{"compound": "monoclinic hafnium oxide", "space_group": "P21/c", "system": "Sn–Li complex (Sn_Hf–Li_i), charge 0, spin 1/2, about C1 symmetry, nucleus: O with 3 Hf at 2.11 to 2.24 Å and 1 Sn at 2.20 Å, 2.2 Å from the atom with the most spin", "method": "PBEsol on HSE06 geometries", "remark": "this charge is never the stable one", "¹⁷O isotropic hyperfine coupling constant [MHz]": -60.2, "A_dip(¹⁷O) (A∥ = A_iso + 2A_dip) [MHz]": -7.19, "¹⁷O quadrupole coupling constant [MHz]": -1.86, "net spin within the atom's Voronoi cell [electrons]": 0.060}
{"compound": "amorphous InGaZnO4 of low density (5.24 g/cm³)", "system": "O atom (neighbours Zn at 1.98 Å (which has 4 O), In at 2.15 Å (4 O), In at 2.20 Å (5 O), In at 2.42 Å (6 O)), defect-free, quenched sample 5, rearranged to a lower form, 1 eV broadening, energy scale calibrated to ZnO's measured peak", "method": "r2SCAN with a full core hole", "remark": "such values missed their lab check; a learned potential made the glass", "O K-edge absorption onset at a cross section of 0.25 Mb [eV]": 531.27, "E_centroid (O K-edge XAS, 528–548 eV) [eV]": 538.26, "location of the 1st of 3 maxima in the O K-edge absorption cross-section [eV]": 532.6, "hν at the 2nd of 3 O K-edge absorption maxima [eV]": 537.0, "O K-edge XAS peak energy E_peak (3rd of 3) [eV]": 543.9}
{"compound": "MoP", "space_group": "P-6m2", "system": "(10-11) surface, WC-type structure, 16.8 Å slab, relaxed in the 1×1 cell, cut between atomic planes 1.75 Å apart, with Mo outermost on one side and P on the other, on the side cut with P outermost, for the Mo atom 2.50 Å below the outermost atom", "method": "r2SCAN meta-GGA", "remark": "r2SCAN probably overstates the clean faces' magnetism", "atomic displacement along the outward surface normal from the bulk-truncated position [angstrom]": 0.01, "in-plane displacement from the bulk position [angstrom]": 0.00, "partial charge from Bader analysis [e]": 0.80, "shortest Mo-P interatomic distance [angstrom]": 2.446, "atomic magnetic moment [μ_B]": 0.12}
{"compound": "ordered Hf0.5Zr0.5O2", "space_group": "Pc", "system": "Zn replacing Hf, net spin moment: 0 μB for charge 0, 1 μB for charge -1", "method": "HSE06 hybrid DFT", "remark": "one charge is never the lowest (negative U); one vibration describes it poorly; such values missed their lab check", "effective phonon energy ħΩ in charge state 0, along the 0/-1 configuration coordinate [meV]": 72, "effective phonon energy ħΩ in charge state -1, along the 0/-1 configuration coordinate [meV]": 32}